PBEsol at r2SCAN's lattice predicts that the B interstitial (B_{i}) in 4H-carborundum [P63mc] (4H polytype, charge +1, C3v symmetry, local vibrational mode: the highest of 2, mostly of atoms other than the defect's B, 2-fold degenerate, in a phonon gap) (remark: its lab check passed, but had no case like this) has a harmonic vibrational wavenumber of 696 cm⁻¹.
r2SCAN+rVV10 predicts that the etch step (*N)2SiF2 + NH3(g) → (*N)SiF2(NH2) + *NH (NH3 breaking the Si-N back bond; once the site has reacted with 1 HF; the site also has a dative bond to *NH2) on beta-Si3N4 (0001) surface bearing 6.0 NH2 and 6.0 NH per nm² (lateral cell area of 1.50 nm²) has a zero-point energy contribution to the activation energy from the adsorbed state of 0.02 eV, a ZPE correction to E_TS (referenced to separated reactants) of 0.08 eV and a ZPE correction to the adsorption energy before reaction of 0.07 eV.